First-principles data

Formula & Space group & Case & Functional & Result \\
\hline
SnAgCaF & P4/nmm, no. 129 & NM calculation & DFT (r2SCAN) & formation energy -1.69 eV per atom \\
Ba3Y4O9 & R32 & temperature: 1200 & PET-MAD corrected by r2SCAN, by classical dynamics at 300 K & linear thermal expansion at 300 K in dynamics under a potential corrected by DFT 10.4 10⁻⁶/K \\